Computed values

Within PET-OMat-S (machine-learned potential), SmPtSi3 [I4mm] is found to have a ΔHf of -0.77 eV/atom. Within DFT (PBE), MnCo₃ [Pm-3m] (remark: doubtful: the run may have ended in a false, metastable or unconverged electronic or spin state) is found to have a ΔHf of 0.16 eV/atom.